DFT results

## iridium (Ir) in Fm-3m, no. 225, in shear on (001) along [100], other stresses relaxed
r²SCAN results
separation of the neighboring iridium atoms pulled apart most when sheared to 0% strain: 2.718 Å
separation of the neighboring iridium atoms pulled apart most when sheared to 1.4% strain: 2.737 Å
separation of the neighboring iridium atoms pulled apart most when sheared to 3.5% strain: 2.769 Å
separation of the neighboring iridium atoms pulled apart most when sheared to 7% strain: 2.828 Å
separation of the neighboring iridium atoms pulled apart most when sheared to 10.5% strain: 2.894 Å